SCAN gives Y2C3N6 (C2/m) (+1.2% (001) biaxial strain) a calculated direct gap Eg,dir of 2.997 eV.
B3LYP gives AuAg3O6 (P1) a calculated direct gap Eg,dir of 2.212 eV.
HSE06 gives 15R-ZnS (R3m) (+1.5% shear strain between [1-100] and [11-20]) a calculated direct gap Eg,dir of 3.414 eV. Measurements on unstrained ZnS (sphalerite, F-43m) find a band gap of 3.6 eV (at Γ).
LDA predicts that Mg2BaSi2O7 (C2/c) has a calculated direct gap Eg,dir of 4.676 eV.